Simulation summary

[r²SCAN+rVV10] methylated silica glass (SiCOH) with three Si atoms per methyl group (simulation cell Si30C10O55H30), one NO molecule, guest stationary in the most stable position of one cell, its centre 2.65 Å from the nearest atom of the empty glass, nearest guest–host pair O–H at 2.68 Å (remark: the glass is a bond-switching model; the search can miss sites where the gas takes an electron or reacts): harmonic vibrational frequency of the guest's highest mode with the glass atoms frozen = 1980 1/cm, guest harm. vib. freq. (2nd highest, glass fixed) = 130 1/cm, ω_harm of the guest (3rd highest mode, fixed host) = 90 1/cm, 4th highest harmonic frequency from the guest-only partial Hessian = 80 1/cm, 5th highest harmonic frequency from the guest-only partial Hessian = 50 1/cm
[LAK] L10 PtZn (remark: not checked against measurements): ρ₀λ product along a (constant mean free path approximation) = 12.7 ×10⁻¹⁶ Ω m², c-axis ρ₀λ figure of merit in the constant-mean-free-path approximation = 8.08 ×10⁻¹⁶ Ω m², direction-averaged ρ₀λ product (constant mean free path approximation) = 10.7 ×10⁻¹⁶ Ω m²
[scalar-relativistic CCSD(T)] aluminum–iron neutral-atom pair in isolation, lowest electronic state found, unrestricted calculation (remark: less sure, as one determinant describes the pair poorly; unlike r2SCAN's): N↑ − N↓ at 1.2 Å separation = 1, N↑ − N↓ at 1.3 Å separation = 1
[r²SCAN] a-InZnO (In:Zn = 5:1), O atom (bonded to 4 In; 3.15 Å from the defect) at an O vacancy (charge 0; the missing O was bonded to 4 In; nearest metals In at 2.1 Å, In at 2.2 Å, In at 2.6 Å, In at 2.7 Å and Zn at 3.3 Å) (remark: such values missed their lab check; a learned potential made the glass; the structure isn't a minimum in HSE06): ¹⁷O quadrupolar coupling constant C_Q = 2.54 MHz, ηQ = 0.70